{"formula": "VNbC2", "sg": "P-6m2", "case": "-3% biaxial strain parallel to (0001)", "xc": "GGA-PBEsol", "cell length a [Å]": 2.937, "length of lattice vector c [Å]": 5.120, "crystallographic density D_x [g cm⁻³]": 7.291, "average nearest-neighbor distance [Å]": 2.095, "shortest center-to-vertex distance in the V coordination polyhedron [Å]": 2.064, "longest V–neighbour distance in the first coordination sphere [Å]": 2.064}
{"formula": "Zn2GeHfO6", "sg": "R3", "case": "+1.6% biaxial strain parallel to (0001)", "xc": "AM05", "calculated electronic band gap [eV]": 2.7}
{"formula": "half-Heusler YNiBi", "sg": "F-43m", "case": "+1.5% biaxial strain parallel to (001)", "xc": "GGA-PBEsol", "crystallographic density D_x [g cm⁻³]": 8.870, "average nearest-neighbor distance [Å]": 2.789, "shortest center-to-vertex distance in the Y coordination polyhedron [Å]": 2.789, "longest Y–neighbour distance in the first coordination sphere [Å]": 2.789, "out-of-plane strain ε_⊥ for the (001) orientation [%]": -0.664}
{"formula": "HfTa2", "sg": "Fd-3m", "xc": "GGA-PBEsol", "remark": "without LO-TO splitting", "maximum zone-center phonon frequency (no LO-TO splitting) [cm⁻¹]": 239}